Calculated properties

crystal  space group  functional  remark  result
hexagonal HfZr2B6  P6/mmm  r2SCAN meta-GGA  -  elastic constant (C11) 592 GPa; elastic constant (C12) 58.0 GPa; elastic constant (C13) 122 GPa; elastic constant (C33) 448 GPa; elastic constant (C44) 261 GPa
MnRhPdAl  I-4m2  r2SCAN meta-GGA  -  elastic constant (C11) 268 GPa; elastic constant (C12) 107 GPa; elastic constant (C13) 157 GPa; elastic constant (C33) 225 GPa; elastic constant (C44) 107 GPa; elastic constant (C66) 87.6 GPa
monoclinic ordered SrW0.5Mo0.5O3  P21/c  r²SCAN+U  -  elastic constant (C11) 264 GPa; elastic constant (C12) 149 GPa; elastic constant (C13) 104 GPa; elastic constant (C22) 259 GPa; elastic constant (C23) 84.9 GPa; elastic constant (C33) 343 GPa
double perovskite LiLa2NbO6  -  r2SCAN meta-GGA  -  elastic constant (C44) 82.6 GPa; elastic constant (C55) 70.2 GPa; elastic constant (C66) 48.0 GPa; elastic constant (C15) 2.8 GPa; elastic constant (C25) -5.4 GPa; elastic constant (C35) -3.8 GPa
monoclinic Ca3MgNi2  C2/m  r²SCAN+rVV10  elastically unstable  elastic constant (C11) 40.0 GPa; elastic constant (C12) 12.9 GPa; elastic constant (C13) 19.0 GPa; elastic constant (C22) 56.6 GPa; elastic constant (C23) 21.8 GPa; elastic constant (C33) 56.4 GPa
rhombohedral NiCrF6  R-3  r²SCAN+U  -  elastic constant (C15) -7.9 GPa
YFe4Al  F-43m  r2SCAN meta-GGA  -  elastic constant (C11) 118 GPa; elastic constant (C12) 62.7 GPa; elastic constant (C44) 61.7 GPa
filled skutterudite CaRu4As12  -  r2SCAN meta-GGA  -  elastic constant (C11) 236 GPa; elastic constant (C12) 81.7 GPa; elastic constant (C44) 70.6 GPa
Cd2SeS  P3m1  r²SCAN+rVV10  -  elastic constant (C11) 78.7 GPa; elastic constant (C12) 50.3 GPa; elastic constant (C13) 43.5 GPa; elastic constant (C33) 88.8 GPa; elastic constant (C44) 12.7 GPa; elastic constant (C14) -0.9 GPa
orthorhombic Y2ScPtAu2In3  Amm2  r2SCAN meta-GGA  -  elastic constant (C44) 51.2 GPa; elastic constant (C55) 58.9 GPa; elastic constant (C66) 67.3 GPa
orthorhombic YBiRu2O7  Imma  r2SCAN meta-GGA  -  elastic constant (C44) 86.8 GPa; elastic constant (C55) 88.7 GPa; elastic constant (C66) 88.7 GPa
orthorhombic Sc2TaFe  Imm2  r2SCAN meta-GGA  -  elastic constant (C11) 160 GPa; elastic constant (C12) 49.9 GPa; elastic constant (C13) 54.7 GPa; elastic constant (C22) 187 GPa; elastic constant (C23) 50.3 GPa; elastic constant (C33) 162 GPa
SrLaAu2  Amm2  r2SCAN meta-GGA  -  elastic constant (C11) 80.4 GPa; elastic constant (C12) 47.4 GPa; elastic constant (C13) 45.2 GPa; elastic constant (C22) 72.1 GPa; elastic constant (C23) 39.0 GPa; elastic constant (C33) 83.5 GPa
Mg2Ni3Ir  R-3m  r2SCAN meta-GGA  -  elastic constant (C11) 249 GPa; elastic constant (C12) 86.8 GPa; elastic constant (C13) 107 GPa; elastic constant (C33) 287 GPa; elastic constant (C44) 72.3 GPa; elastic constant (C14) 17.3 GPa
orthorhombic CaPdPtGa5  Imm2  r2SCAN meta-GGA  -  elastic constant (C44) 39.0 GPa; elastic constant (C55) 32.6 GPa; elastic constant (C66) 37.0 GPa
monoclinic SrFeGe2  P21/m  r2SCAN meta-GGA  -  elastic constant (C11) 104 GPa; elastic constant (C12) 41.6 GPa; elastic constant (C13) 38.8 GPa; elastic constant (C22) 102 GPa; elastic constant (C23) 53.4 GPa; elastic constant (C33) 90.5 GPa